Calculated properties

r2SCAN+rVV10 predicts that the (10-10) YNi<sub>2</sub>In surface (P6<sub>3</sub>/mmc, hexagonal) (7.5 Å film) has a surface energy σ of 1.87 J/m^2.

vdW-DF3-opt2 predicts that a (100) surface slab of Hf<sub>2</sub>Si (about 10 Å thick, with Nb for the outermost Hf) has a mean density of states in a window of roughly ±0.2 eV centred on E<sub>F</sub> of 0.965 states/eV per atom.